Computed values

At the transition-state theory on r2SCAN+rVV10 level, (cyclopentadienyl)tris(dimethylamido)zirconium adsorbed on a full inhibitor layer of butanethiol (bound by BuSH → C4H9S* + ½ H2; 6.1 per nm²) on clean W(110) surface (1.48 nm² cell, gas at 10 Pa) (remark: not checked against measurements; with estimated vibrations) shows a log10 of the equilibrium fractional coverage by the intact molecule, ignoring reactions (250 °C) of -11.2.

According to transition-state theory on rev-vdW-DF2//r2SCAN+rVV10, MoF6 adsorbed on a full inhibitor layer of bis(dimethylamino)dimethylsilane (bound by SiMe2(NMe2)2 → SiC6H17N2* + ½ H2; 2.0 per nm²), less one molecule per cell, on clean Mo(110) surface (1.54 nm² cell, gas at 10 Pa) (remark: not checked against measurements; with estimated vibrations) has a log10 of the equilibrium fractional coverage by the intact molecule, ignoring reactions (400 °C) of 0.0.